Computed values

Crystal, Symmetry, Case, Method, Remark, DOS within ~0.2 eV of EF [states/eV per atom]
monoclinic GaPSbSr2, "P21/m, monoclinic", "(100) surface plane, slab thickness = 20.9 Å", GGA-PBEsol, -, 0.364
GaPdRhZn, -, "(110) slab, ca. 8 Å thick, outermost gallium exchanged for cadmium", SCAN+rVV10, doubtful, 0.429
tetragonal HfIn3Sc2, "P4/mmm, tetragonal", "(110) surface plane, slab thickness = 8.9 Å", r²SCAN+rVV10, -, 0.850
trigonal BiCs2F6, "P-3m1, trigonal", "(10-10) surface plane, slab thickness = 11.2 Å", GGA-PBEsol, "doubtful: the average over energy may be far from the value at the Fermi level itself, and can even change the other way", 0.554